Simulation summary

bare W(110) slab, reaction Y(MeCp)3 → C18H20Y* + H* (by C-H scission; Y(MeCp)3 = tris(methylcyclopentadienyl)yttrium) at a full inhibitor layer of aniline (bound by aniline → C6H6N* + ½ H2; 2.7 per nm²), less one molecule per cell,, 1.48 nm² slab cell, gas phase at 10 Pa / transition-state theory on r²SCAN+rVV10 (remark: not checked against measurements; an unconfirmed saddle; assumes that the H is carried off; with estimated vibrations) / log10 of the net rate per site in s⁻¹, ignoring competing reactions (150 °C): 4.1 / log10 of the net rate per site in s⁻¹, ignoring competing reactions (250 °C): 4.1 / log10 of the net rate per site in s⁻¹, ignoring competing reactions (350 °C): 4.1